According to DFT-r2SCAN, β-Mn-type Mo<sub>3</sub>Al<sub>2</sub>C(001) (t<sub>film</sub> = 5.1 Å) has a surface energy of 2.6 J/m².
At the DFT-HSE06 level, monoclinic Ni<sub>3</sub>Sb<sub>2</sub>As<sub>2</sub>(010) in P2<sub>1</sub>/c, No. 14 (t<sub>film</sub> = 6.4 Å) (remark: doubtful: it includes the strain energy of another functional's geometry) shows a surface energy of 1.0 J/m².
According to DFT-PBEsol, the (11-20) surface of theta-TaN in P-6m2 (5.9 Å film) has a surface energy of 3.4 J/m².
At the WC level, the (001) surface of Zr2RhAu6 in C2/m (12.5 Å film) (remark: doubtful: it includes the strain energy of another functional's geometry) shows a surface energy of 1.7 J/m².
At the DFT-r2SCAN level, tetragonal intermetallic Ti<sub>3</sub>Ag(100) in P4/nmm, No. 129 (t<sub>film</sub> = 5.7 Å) (remark: doubtful: the cells may differ in a second way, such as a distortion that only some of them made, so their differences needn't come from the stated change) shows a surface energy of 1.8 J/m².
At the PET-OMAD-S (machine-learned potential) level, the (10-10) surface of Sc3Ru2PdIn3 in P-62m (13.2 Å film) shows a surface energy of 1.4 J/m².
At the DFT-PBEsol level, rhombohedral hafnium niobium molybdenum carbide Hf<sub>2</sub>NbMoC<sub>4</sub>(11-20) in R3m, No. 160 (t<sub>film</sub> = 6.4 Å) shows a surface energy of 3.3 J/m².
At the DFT-r2SCAN level, tetragonal strontium manganese nickel germanide SrMnNiGe<sub>2</sub>(100) in I-4m2, No. 119 (t<sub>film</sub> = 4.1 Å) shows a surface energy of 1.1 J/m².
At the HISS level, the (11-20) surface of RuRh3Co2 in P3m1 (4.0 Å film) (remark: doubtful: it includes the strain energy of another functional's geometry) shows a surface energy of 2.0 J/m².
According to HSEsol, monoclinic intermetallic Ca<sub>3</sub>Ni<sub>2</sub>Ga<sub>3</sub>(010) in C2/m, No. 12 (t<sub>film</sub> = 10.2 Å) (remark: doubtful: it includes the strain energy of another functional's geometry) has a surface energy of 1.3 J/m².
According to BEEF-vdW, rhombohedral intermetallic Sc<sub>4</sub>RuCu<sub>2</sub>Ga(10-10) in R-3m, No. 166 (t<sub>film</sub> = 6.6 Å) (remark: doubtful: it includes the strain energy of another functional's geometry) has a surface energy of 1.6 J/m².
According to DFT-PBEsol, tetragonal Sr<sub>4</sub>SbTe<sub>2</sub>Cl(100) in I4/mmm, No. 139 (t<sub>film</sub> = 16.3 Å) has a surface energy of 0.3 J/m².